Relaxed structures from a DFT study of an O vacancy in amorphous In-Ga-Zn oxide (In:Ga:Zn = 3:1:1)

They can include metastable forms and reference structures, such as a clean host or a free molecule. Learned potentials proposed many of the starting structures, and made any amorphous part.

A periodic cell (Ga14In42O97Zn14, charge +2), relaxed in r2SCAN:
167
Lattice="13.0071 0 0 0 13.0071 0 0 0 13.0071" pbc="T T T"
O 3.466 1.604 0.022
O 3.215 5.7 0.026
O 3.442 11.238 0.229
O 8.118 8.383 0.264
O 6.344 10.554 0.331
Zn 11.459 10.224 0.43
O 10.357 5.628 0.49
Ga 5.044 6.078 0.561
Ga 1.759 6.619 0.641
Ga 11.636 6.995 0.643
O 9.046 0.709 0.667
O 6.962 5.535 0.723
Zn 8.339 10.303 0.736
Ga 8.177 2.285 0.796
In 3.393 3.526 0.905
In 1.787 10.026 0.859
O 1.246 0.406 1.109
O 1.329 3.905 1.082
In 0.044 2.274 1.203
O 5.42 7.755 1.296
O 6.412 2.295 1.414
O 12.202 8.718 1.405
Ga 4.942 11.047 1.372
O 11.803 12.155 1.447
Ga 3.124 0.53 1.528
O 4.574 4.877 2.034
In 7.51 7.292 1.969
Zn 10.12 0.062 2.098
O 4.78 12.749 2.119
O 8.71 3.375 2.241
In 6.638 4.229 2.35
O 9.025 11.278 2.316
O 11.859 3.626 2.368
In 10.163 4.956 2.457
O 1.808 6.583 2.46
O 3.552 2.157 2.63
O 11.95 6.418 2.568
O 1.313 10.413 2.74
O 4.384 10.155 2.864
In 0.447 4.975 2.973
O 9.21 6.753 3.014
In 0.45 12.354 2.996
In 5.585 1.436 3.2
Ga 12.286 8.156 3.155
O 0.362 1.629 3.293
O 2.436 0.007 3.444
O 7.522 9.053 3.446
In 3.517 5.896 3.516
O 6.523 6.046 3.476
Zn 10.518 10.93 3.552
O 10.342 1.111 3.733
Ga 2.145 1.952 3.876
O 2.132 4.13 3.931
O 7.289 0.428 4.036
O 10.936 9.135 4.035
In 7.62 11.306 3.955
In 5.526 8.782 4.078
Zn 2.202 9.187 4.111
In 8.644 2.366 4.23
O 6.588 3.171 4.234
In 11.793 2.679 4.287
In 3.961 11.785 4.297
O 3.674 7.857 4.414
O 10.001 4.091 4.505
O 0.464 8.37 4.515
O 12.141 11.664 4.542
In 9.202 8.088 4.587
O 12.623 4.612 5.029
O 4.775 0.645 5.13
O 5.835 10.736 5.061
O 9.321 11.526 5.124
In 6.332 5.189 5.324
O 4.225 5.29 5.377
O 2.657 10.61 5.372
Zn 10.821 12.978 5.422
In 12.446 9.813 5.642
O 1.974 2.003 5.693
Ga 10.961 5.191 5.703
O 10.593 6.986 5.826
O 6.122 7.478 5.818
In 2.097 4.34 6.022
O 11.821 1.679 6.109
In 6.792 0.781 6.165
O 8.667 1.702 6.224
O 8.599 9 6.429
In 4.004 7.123 6.531
O 2.022 6.371 6.702
In 3.622 1.286 6.852
O 7.072 4.348 6.997
Zn 5.557 10.767 7.018
Zn 0.427 1.846 7.16
Ga 7.245 7.94 7.193
O 0.742 9.166 7.228
O 11.048 9.957 7.196
In 9.092 11.115 7.185
O 3.566 3.494 7.324
O 10.486 4.531 7.364
In 2.422 10.53 7.438
O 7.062 12.099 7.418
Ga 0.808 7.402 7.481
O 10.543 12.703 7.46
In 10.271 1.855 7.607
O 4.089 12.043 7.626
O 5.583 1.625 7.729
O 0.785 3.906 7.652
In 10.302 7.962 7.696
O 3.667 8.834 7.773
O 0.894 11.927 7.937
O 8.458 6.857 8.035
Zn 12.015 11.549 8.143
In 5.422 3.953 8.247
O 5.151 6.228 8.189
O 6.311 9.232 8.184
O 2.011 1.414 8.334
O 12.377 6.723 8.383
In 8.508 4.839 8.522
In 12.079 4.475 8.686
O 12.062 2.276 8.854
In 5.607 12.961 9.046
O 9.384 2.995 9.1
In 2.244 3.348 9.062
O 8.809 10.699 9.236
In 4.824 7.91 9.352
Ga 7.172 10.082 9.645
In 1.76 12.872 9.648
O 6.93 3.954 9.785
O 10.372 8.285 9.759
O 4.17 3.379 9.916
O 11.947 10.983 10.002
O 3.043 6.852 10.067
O 5.87 11.234 10.181
O 2.152 10.859 10.272
O 3.811 0.185 10.408
Zn 10.265 10.219 10.404
In 8.166 2.126 10.461
In 12.103 7.209 10.548
O 0.771 8.487 10.503
O 6.459 1.056 10.694
O 11.712 5.09 10.658
O 7.211 8.596 10.711
Ga 0.432 10.293 10.703
O 9.819 0.771 10.775
In 11.717 1.591 10.756
O 1.721 4.234 10.835
O 8.772 5.719 10.851
O 0.326 0.352 11.097
In 3.697 5.139 11.052
Ga 2.506 8.201 11.144
O 4.243 9.075 11.105
In 4.044 11.218 11.211
In 4.728 1.942 11.436
In 9.036 7.693 11.43
In 6.971 4.885 11.68
O 5.486 6.497 11.678
Zn 10.111 4.633 11.883
Zn 0.22 4.407 12.023
O 8.456 3.279 12.24
O 11.004 7.991 12.189
Zn 9.541 12.607 12.2
O 12.074 2.803 12.42
O 5.021 3.878 12.366
In 6.008 8.617 12.443
O 9.84 10.743 12.381
O 0.265 10.629 12.541
O 0.178 6.281 12.776
Zn 0.11 12.56 12.815
O 2.303 8.271 12.978

A periodic cell (Ga14In42O97Zn14, charge +2), relaxed in HSE06:
167
Lattice="13.0071 0 0 0 13.0071 0 0 0 13.0071" pbc="T T T"
O 3.438 1.567 0.038
O 3.21 5.69 0.023
O 3.367 11.232 0.233
O 8.09 8.392 0.278
O 6.241 10.554 0.25
O 10.399 5.59 0.503
Ga 5.038 6.053 0.55
Ga 1.763 6.609 0.638
Ga 11.663 6.984 0.618
Zn 11.501 10.428 0.551
O 9.1 0.767 0.661
O 6.945 5.519 0.714
Zn 8.278 10.324 0.713
Ga 8.19 2.315 0.798
In 3.382 3.511 0.905
In 1.675 9.991 0.859
O 1.339 3.886 1.123
O 1.197 0.406 1.152
In 0.026 2.295 1.247
O 5.418 7.728 1.267
O 12.296 8.764 1.327
O 6.429 2.278 1.429
Ga 4.886 11.035 1.355
Ga 3.107 0.545 1.595
O 4.562 4.864 2.03
In 7.488 7.289 1.979
O 11.592 11.898 1.965
O 4.755 12.737 2.138
Zn 9.938 0.067 2.202
O 8.7 3.395 2.253
In 6.626 4.218 2.34
O 8.848 11.295 2.31
O 11.85 3.655 2.394
In 10.147 4.974 2.462
O 11.951 6.467 2.529
O 1.807 6.569 2.455
O 3.552 2.163 2.648
O 1.365 10.438 2.746
O 4.429 10.16 2.876
In 0.422 5.009 2.995
O 9.196 6.757 3.01
Ga 12.298 8.209 3.087
In 0.431 12.318 3.089
In 5.603 1.421 3.204
O 0.332 1.635 3.306
O 2.413 0.025 3.455
In 3.503 5.877 3.503
O 6.538 6.008 3.471
O 7.497 9 3.48
Zn 10.59 10.966 3.469
O 10.303 1.151 3.784
Ga 2.113 1.991 3.866
O 2.094 4.144 3.944
O 10.93 9.153 3.973
In 7.617 11.291 3.994
O 7.278 0.424 4.072
In 5.517 8.794 4.117
Zn 2.208 9.161 4.088
O 6.577 3.162 4.224
In 8.627 2.403 4.272
In 11.761 2.703 4.3
In 3.974 11.793 4.263
O 3.688 7.825 4.393
O 9.972 4.123 4.52
O 0.449 8.387 4.465
In 9.213 8.113 4.563
O 12.247 11.664 4.73
O 12.575 4.638 5.022
O 4.772 0.627 5.128
O 5.848 10.736 5.08
O 9.357 11.5 5.098
In 6.312 5.17 5.304
O 2.753 10.562 5.33
O 4.218 5.264 5.351
Zn 10.868 12.955 5.425
In 12.406 9.76 5.636
O 1.99 2.043 5.677
Ga 10.932 5.229 5.711
O 10.579 7.03 5.837
O 6.093 7.459 5.83
In 2.124 4.328 6.032
O 11.802 1.705 6.115
In 6.801 0.769 6.176
O 8.643 1.723 6.249
O 8.575 8.999 6.42
In 4 7.081 6.51
O 2.02 6.346 6.658
In 3.649 1.335 6.807
O 7.03 4.367 6.99
Zn 5.553 10.795 7.035
Zn 0.421 1.895 7.137
Ga 7.22 7.95 7.185
O 0.736 9.104 7.171
O 11.038 9.926 7.204
In 9.109 11.107 7.166
O 3.584 3.499 7.338
In 2.425 10.439 7.342
O 10.48 4.632 7.396
O 7.073 12.097 7.419
Ga 0.815 7.356 7.467
O 10.555 12.682 7.463
In 10.259 1.8 7.615
O 5.578 1.594 7.721
O 0.802 3.903 7.666
In 10.238 7.975 7.704
O 4.054 12.004 7.691
O 3.615 8.76 7.758
O 0.937 11.804 7.898
O 8.419 6.858 8.03
Zn 12.038 11.506 8.133
O 2.042 1.404 8.247
O 5.084 6.205 8.205
O 6.27 9.21 8.198
In 5.415 3.975 8.273
O 12.436 6.691 8.427
In 8.492 4.832 8.474
In 12.081 4.474 8.683
O 12.027 2.298 8.841
O 9.319 2.972 9.022
In 2.251 3.297 9.066
In 5.624 12.966 9.062
O 8.804 10.666 9.208
In 4.756 7.889 9.336
In 1.963 12.77 9.439
Ga 7.165 10.065 9.636
O 6.934 3.982 9.777
O 10.373 8.289 9.754
O 4.166 3.371 9.93
O 11.938 11.034 10.018
O 2.992 6.862 10.104
O 5.891 11.24 10.181
O 3.868 0.164 10.427
Zn 10.261 10.238 10.41
O 2.158 10.878 10.399
In 8.191 2.143 10.46
In 12.096 7.211 10.53
O 0.724 8.546 10.59
O 6.473 1.094 10.687
In 11.81 1.535 10.722
O 11.71 5.078 10.655
O 7.233 8.614 10.737
Ga 0.408 10.355 10.749
O 0.55 0.449 10.821
O 9.879 0.816 10.78
O 1.723 4.205 10.811
O 8.742 5.75 10.871
In 3.663 5.134 11.053
O 4.241 9.06 11.086
Ga 2.479 8.236 11.156
In 4.099 11.196 11.256
In 9.028 7.708 11.444
In 4.728 1.934 11.456
In 6.958 4.891 11.667
O 5.463 6.465 11.662
Zn 10.086 4.694 11.865
Zn 0.214 4.384 11.997
O 8.438 3.289 12.229
O 10.986 7.918 12.169
Zn 9.561 12.648 12.198
O 12.194 2.692 12.401
O 4.985 3.855 12.377
In 5.997 8.587 12.431
O 9.86 10.787 12.409
Zn 0.883 12.726 12.472
O 0.265 10.855 12.572
O 0.197 6.252 12.771
O 2.288 8.277 12.99

A periodic cell (Ga14In42O97Zn14, charge +2), relaxed in r2SCAN:
167
Lattice="13.0071 0 0 0 13.0071 0 0 0 13.0071" pbc="T T T"
O 2.244 8.507 0.007
O 3.214 5.84 0.087
O 8.155 8.295 0.114
O 6.385 10.47 0.245
O 3.64 11.375 0.222
O 11.814 0.868 0.294
O 10.311 5.674 0.437
Ga 11.613 7.026 0.408
Zn 11.42 10.384 0.519
Ga 5.055 6.018 0.585
Zn 8.369 10.243 0.623
O 8.914 0.59 0.747
O 6.976 5.477 0.732
Ga 1.826 6.848 0.735
Ga 8.099 2.183 0.807
In 12.787 2.542 0.972
In 3.329 3.446 0.963
In 1.877 10.329 0.971
O 1.315 3.891 1.092
Ga 3.267 0.314 1.29
O 5.466 7.701 1.303
O 11.426 8.66 1.34
O 1.568 12.569 1.284
Ga 5.08 10.976 1.366
O 6.339 2.245 1.455
Zn 10.498 0.274 1.812
In 7.568 7.272 1.87
O 11.638 11.691 2.028
O 4.577 4.82 2.085
O 8.727 3.33 2.203
O 8.843 11.15 2.234
O 4.802 12.65 2.228
In 6.648 4.163 2.35
In 10.148 4.956 2.384
O 11.916 3.733 2.46
O 11.898 6.396 2.529
O 3.431 1.922 2.584
O 1.846 6.756 2.553
O 4.292 10.094 2.751
Ga 11.003 7.925 2.933
O 1.161 10.093 2.862
In 0.453 5.162 3.015
O 9.36 6.965 2.965
O 0.352 1.51 3.064
In 0.441 12.134 3.145
In 5.526 1.427 3.243
O 7.403 9.001 3.291
O 6.892 5.915 3.447
Zn 10.43 10.972 3.388
In 3.513 5.877 3.53
O 10.349 1.074 3.637
Ga 2.054 1.649 3.835
O 2.087 4.292 3.922
In 7.615 11.377 3.851
O 7.299 0.479 4.009
In 5.46 8.791 3.962
O 2.25 12.809 3.986
In 11.806 2.503 4.139
In 8.659 2.32 4.155
Zn 2.057 9.005 4.188
O 10.625 9.166 4.192
O 6.59 3.141 4.269
In 3.973 11.707 4.264
O 10.107 4.039 4.422
O 3.701 7.813 4.457
In 8.611 8.063 4.775
O 12.17 11.742 4.775
O 5.868 10.739 4.941
O 4.809 0.603 5.125
O 9.286 11.545 5.098
In 6.42 5.204 5.323
O 12.583 5.425 5.251
O 4.335 5.332 5.393
O 0.55 8.394 5.436
O 2.906 10.332 5.38
Zn 10.732 12.979 5.398
In 12.153 9.844 5.512
O 2.013 2.096 5.614
O 6.581 7.47 5.578
Ga 10.761 5.232 5.678
O 10.078 6.919 5.75
In 2.341 4.254 5.988
In 6.863 0.811 6.116
O 11.863 1.786 6.05
O 8.762 1.686 6.155
Ga 0.3 6.799 6.35
In 3.844 7.19 6.53
O 2.016 6.243 6.585
O 8.476 9.092 6.659
In 3.629 1.213 6.786
Zn 5.681 10.839 6.895
O 7.081 4.36 7.04
Zn 0.439 1.922 7.125
In 9.098 11.135 7.187
O 3.681 3.403 7.337
O 10.444 4.457 7.318
O 11.109 9.955 7.264
Ga 7.016 7.803 7.377
In 2.553 10.607 7.36
O 7.098 12.155 7.383
O 10.584 12.734 7.435
In 10.317 1.895 7.603
O 0.88 3.898 7.592
In 10.151 7.984 7.587
O 4.146 12.072 7.554
O 5.639 1.574 7.688
O 3.401 8.804 7.847
O 5.412 6.732 7.939
O 12.2 6.856 7.884
O 0.954 11.717 7.986
O 2.012 1.368 8.238
O 8.389 6.861 8.175
O 6.194 9.363 8.151
Zn 12.019 11.573 8.156
In 5.555 3.661 8.26
In 12.133 4.513 8.522
In 8.531 4.842 8.574
O 12.07 2.328 8.865
In 5.676 12.95 9.031
O 9.316 2.957 9.057
In 2.286 3.297 9.051
In 4.73 8.091 9.34
O 8.784 10.86 9.264
O 10.309 8.465 9.598
Ga 7.194 10.097 9.599
In 1.804 12.87 9.627
O 6.932 3.972 9.825
O 4.212 3.408 9.91
O 11.991 11.096 10.046
O 3.114 6.895 10.149
In 12.143 7.452 10.065
O 5.916 11.255 10.19
O 3.866 0.219 10.321
O 11.938 5.397 10.364
Zn 10.264 10.356 10.395
In 8.215 2.086 10.498
O 0.812 8.616 10.466
O 2.148 10.979 10.509
O 7.207 8.557 10.593
O 6.453 1.089 10.666
O 9.886 0.802 10.766
O 1.82 4.203 10.825
O 8.914 5.616 10.82
In 11.766 1.668 10.867
Ga 0.421 10.383 10.859
O 0.542 0.619 11.07
In 3.717 5.156 11.12
O 4.254 9.121 11.144
In 9.093 7.668 11.244
Ga 2.495 8.264 11.193
In 4.12 11.272 11.215
In 4.724 1.963 11.417
In 7.081 4.875 11.711
O 5.548 6.428 11.705
Zn 0.293 4.739 11.793
Zn 10.387 4.681 11.776
O 11.105 7.853 11.854
O 11.873 3.374 12.129
Zn 9.613 12.683 12.23
O 8.31 3.184 12.282
O 9.854 10.797 12.34
In 6.048 8.528 12.38
O 4.89 3.855 12.457
O 0.197 10.744 12.672
Zn 0.318 12.754 12.782
O 3.389 1.538 12.949
O 0.275 6.354 12.909

A periodic cell (Ga14In42O97Zn14, charge +2), relaxed in HSE06:
167
Lattice="13.0071 0 0 0 13.0071 0 0 0 13.0071" pbc="T T T"
O 3.215 5.894 0.046
O 2.228 8.511 0.025
O 8.149 8.258 0.132
O 6.373 10.438 0.231
O 3.649 11.352 0.23
O 11.844 0.886 0.337
Ga 11.629 7.022 0.42
O 10.357 5.648 0.462
Zn 11.409 10.4 0.511
Ga 5.044 5.989 0.553
Zn 8.352 10.219 0.613
O 1.389 3.726 0.666
O 6.959 5.45 0.741
O 8.924 0.603 0.775
Ga 8.089 2.182 0.831
Ga 1.828 6.846 0.759
In 3.371 3.36 0.926
In 1.862 10.334 0.948
In 12.796 2.56 1.016
Ga 3.298 0.257 1.275
O 5.455 7.678 1.255
O 11.342 8.665 1.314
O 1.583 12.556 1.282
Ga 5.087 10.936 1.367
O 6.34 2.248 1.498
Zn 10.534 0.311 1.812
In 7.514 7.256 1.88
O 11.624 11.688 2.037
O 4.536 4.788 2.052
O 8.733 3.344 2.219
O 8.795 11.115 2.247
O 4.818 12.617 2.245
In 6.627 4.165 2.362
In 10.183 4.94 2.388
O 12.052 3.817 2.527
O 3.422 1.888 2.577
O 11.846 6.46 2.568
O 1.842 6.768 2.577
O 1.171 10.085 2.837
O 4.321 10.077 2.767
Ga 10.866 7.948 2.889
O 9.291 6.916 2.983
O 0.353 1.496 3.063
In 0.437 12.098 3.136
In 5.53 1.413 3.25
In 0.37 5.382 3.307
O 7.381 8.958 3.312
O 6.76 5.924 3.445
Zn 10.397 10.979 3.377
In 3.521 5.864 3.501
O 10.363 1.108 3.637
Ga 2.056 1.592 3.826
O 2.029 4.356 3.927
In 7.61 11.396 3.865
O 7.3 0.487 4.024
In 5.458 8.793 4.001
O 2.236 12.767 3.992
In 11.828 2.507 4.135
In 8.668 2.336 4.158
Zn 2.068 9.018 4.184
O 10.571 9.166 4.182
In 3.99 11.706 4.246
O 6.603 3.145 4.27
O 10.155 4.058 4.431
O 3.713 7.794 4.453
In 8.578 8.064 4.807
O 12.172 11.709 4.766
O 5.886 10.742 4.941
O 4.807 0.597 5.11
O 9.278 11.559 5.102
In 6.385 5.201 5.327
O 12.557 5.53 5.325
O 4.308 5.323 5.373
O 2.951 10.328 5.362
Zn 10.753 12.971 5.39
O 0.558 8.428 5.472
In 12.101 9.813 5.489
O 2.047 2.1 5.585
O 6.583 7.459 5.601
Ga 10.733 5.262 5.718
O 10.038 6.938 5.785
O 11.869 1.793 6.042
In 2.368 4.253 5.978
In 6.884 0.815 6.117
O 8.769 1.7 6.141
Ga 0.324 6.865 6.442
In 3.829 7.188 6.516
O 2.018 6.235 6.601
O 8.46 9.099 6.681
In 3.642 1.214 6.769
Zn 5.694 10.844 6.895
O 7.052 4.391 7.043
Zn 0.45 1.931 7.112
O 11.095 9.949 7.247
In 9.099 11.139 7.185
O 3.705 3.397 7.32
In 2.55 10.633 7.315
O 10.466 4.508 7.365
Ga 6.994 7.794 7.403
O 7.103 12.164 7.373
O 10.594 12.727 7.424
O 4.147 12.075 7.532
In 10.325 1.868 7.599
O 0.879 3.888 7.56
In 10.121 7.997 7.622
O 5.641 1.562 7.664
O 3.362 8.822 7.802
O 5.371 6.775 7.929
O 12.207 6.905 7.926
O 0.973 11.716 7.994
Zn 12.031 11.545 8.15
O 2.025 1.365 8.222
O 8.371 6.858 8.194
O 6.182 9.366 8.17
In 5.578 3.624 8.271
In 12.165 4.5 8.552
In 8.525 4.838 8.566
O 12.045 2.339 8.873
O 9.234 2.911 8.971
In 2.315 3.299 9.003
In 5.669 12.941 9.013
O 8.778 10.86 9.25
In 4.66 8.142 9.299
O 10.317 8.457 9.621
Ga 7.191 10.103 9.611
In 1.813 12.878 9.625
O 6.941 3.999 9.822
O 4.223 3.394 9.893
O 11.996 11.066 10.033
In 12.159 7.44 10.084
O 3.135 6.919 10.155
O 5.907 11.262 10.184
O 3.873 0.209 10.3
O 11.983 5.391 10.372
Zn 10.257 10.359 10.389
In 8.227 2.091 10.494
O 0.817 8.612 10.497
O 2.143 11.009 10.538
O 6.463 1.1 10.599
O 7.253 8.586 10.623
O 1.819 4.317 10.668
O 9.902 0.841 10.798
O 8.939 5.612 10.84
In 11.782 1.688 10.88
Ga 0.428 10.382 10.859
O 0.531 0.61 11.051
In 3.716 5.16 11.097
O 4.252 9.129 11.136
Ga 2.499 8.25 11.224
In 4.119 11.277 11.218
In 9.099 7.661 11.26
In 4.757 1.958 11.38
Zn 10.512 4.768 11.74
In 7.114 4.881 11.712
O 5.57 6.395 11.692
Zn 0.437 4.633 11.929
O 11.104 7.8 11.854
O 11.884 3.365 12.137
Zn 9.589 12.701 12.241
O 8.207 3.135 12.285
O 9.835 10.812 12.335
O 4.851 3.845 12.431
In 6.052 8.499 12.36
O 0.185 10.755 12.668
Zn 0.327 12.77 12.78
O 3.526 1.451 12.945
O 0.282 6.339 12.957

A periodic cell (Ga14In42O97Zn14, charge +2), relaxed in r2SCAN:
167
Lattice="13.0071 0 0 0 13.0071 0 0 0 13.0071" pbc="T T T"
O 2.286 8.522 0.01
O 11.823 0.773 0.08
O 3.223 5.825 0.112
O 8.203 8.354 0.156
O 3.675 11.38 0.236
O 6.436 10.501 0.292
Ga 11.633 7.03 0.441
O 10.323 5.691 0.468
Ga 5.075 6.037 0.607
Zn 8.423 10.344 0.626
Zn 11.489 10.373 0.584
O 8.915 0.624 0.74
Ga 1.857 6.881 0.738
Ga 8.111 2.214 0.838
O 6.999 5.496 0.755
In 12.705 2.429 0.966
In 3.332 3.463 0.967
In 1.926 10.343 0.991
O 1.278 3.796 1.092
Ga 3.278 0.344 1.315
O 5.501 7.719 1.339
O 1.583 12.591 1.276
O 11.515 8.642 1.416
Ga 5.112 11.009 1.389
O 6.349 2.266 1.481
In 7.615 7.293 1.885
Zn 10.106 0.016 2.085
O 4.588 4.837 2.102
O 11.609 11.715 2.077
O 8.726 3.346 2.248
O 4.81 12.672 2.248
O 8.902 11.247 2.298
O 11.881 3.671 2.433
In 6.654 4.186 2.375
In 10.156 4.955 2.413
O 3.437 1.94 2.595
O 11.916 6.329 2.602
O 1.856 6.741 2.551
O 4.319 10.111 2.764
In 0.502 5.066 2.863
O 1.181 10.107 2.867
O 9.397 6.983 2.996
Ga 11.077 7.887 3.002
O 0.337 1.492 3.063
In 0.433 12.146 3.141
In 5.541 1.437 3.264
O 7.448 9.045 3.326
In 3.512 5.885 3.549
O 6.931 5.936 3.471
Zn 10.501 10.894 3.494
O 10.302 1.061 3.735
Ga 2.05 1.661 3.833
O 2.093 4.285 3.918
In 7.631 11.359 3.924
O 7.309 0.472 4.041
In 5.484 8.792 3.963
O 2.255 12.82 3.967
In 11.793 2.489 4.147
In 8.649 2.364 4.226
Zn 2.066 9.007 4.198
O 6.585 3.156 4.292
O 10.695 9.118 4.271
In 3.974 11.713 4.283
O 10.125 4.036 4.453
O 3.719 7.826 4.469
In 8.64 8.053 4.806
O 12.183 11.723 4.8
O 5.863 10.732 4.979
O 4.813 0.604 5.138
O 9.314 11.519 5.142
In 6.429 5.225 5.347
O 12.597 5.388 5.328
O 4.344 5.341 5.4
O 2.885 10.348 5.386
O 0.582 8.379 5.461
Zn 10.763 12.974 5.455
O 2.009 2.105 5.613
O 6.601 7.485 5.594
In 12.22 9.849 5.598
Ga 10.782 5.219 5.721
O 10.074 6.896 5.801
In 2.33 4.259 5.996
In 6.867 0.802 6.146
O 11.864 1.787 6.065
O 8.741 1.714 6.216
Ga 0.313 6.779 6.37
In 3.862 7.19 6.548
O 2.037 6.244 6.61
O 8.502 9.09 6.689
In 3.639 1.236 6.788
Zn 5.688 10.832 6.934
Zn 0.439 1.943 7.142
O 7.097 4.371 7.054
In 9.122 11.132 7.234
O 3.692 3.417 7.343
O 11.133 9.959 7.317
O 10.449 4.443 7.36
Ga 7.043 7.808 7.398
In 2.574 10.594 7.374
O 7.113 12.147 7.409
O 10.599 12.745 7.472
In 10.319 1.919 7.636
O 0.9 3.911 7.621
In 10.169 7.984 7.632
O 4.154 12.067 7.582
O 5.641 1.577 7.702
O 5.438 6.736 7.948
O 12.218 6.865 7.919
O 3.448 8.809 7.862
O 0.964 11.694 7.989
O 2.029 1.372 8.226
O 8.405 6.868 8.217
O 6.229 9.365 8.187
Zn 12.027 11.589 8.21
In 5.57 3.666 8.275
In 12.153 4.54 8.546
In 8.535 4.843 8.609
O 12.095 2.35 8.859
O 9.312 2.959 9.102
In 2.298 3.292 9.073
In 5.702 12.96 9.051
O 8.816 10.863 9.306
In 4.774 8.089 9.364
O 10.334 8.489 9.643
Ga 7.224 10.106 9.636
In 1.869 12.849 9.593
O 6.928 4.008 9.842
O 4.221 3.41 9.924
In 12.157 7.458 10.102
O 12.018 11.123 10.096
O 3.148 6.908 10.164
O 5.949 11.268 10.215
O 3.901 0.224 10.335
O 11.96 5.402 10.405
O 0.836 8.612 10.483
Zn 10.28 10.405 10.476
O 2.184 10.96 10.51
In 8.283 2.031 10.561
O 7.235 8.569 10.635
O 6.478 1.112 10.67
O 9.969 0.789 10.753
In 11.848 1.671 10.85
O 1.836 4.218 10.843
O 8.935 5.634 10.859
Ga 0.45 10.378 10.876
O 0.659 0.66 11.025
In 3.738 5.165 11.133
Ga 2.532 8.29 11.191
O 4.296 9.132 11.162
In 4.149 11.281 11.23
In 9.123 7.682 11.284
In 4.754 1.977 11.432
In 7.095 4.883 11.728
O 5.563 6.454 11.741
Zn 0.315 4.717 11.843
Zn 10.397 4.678 11.809
O 11.138 7.884 11.903
O 11.88 3.369 12.151
O 8.336 3.196 12.305
In 6.086 8.558 12.421
O 9.948 10.87 12.42
Zn 9.999 12.817 12.368
O 4.914 3.872 12.468
O 0.247 10.737 12.693
Zn 0.418 12.747 12.707
O 3.422 1.554 12.963
O 0.292 6.326 12.977
